Simulation summary

Ga₃As₂Sb(010) surface (#44) (18.5 Å thick film) was studied in revPBE, where its CBM depth below vacuum equals 3.7 eV. Within HSE06@PBE, AlIn₂P₂As(112̄0) surface (#156) (4.2 Å thick film) is found to have a CBM depth below vacuum of 3.3 eV.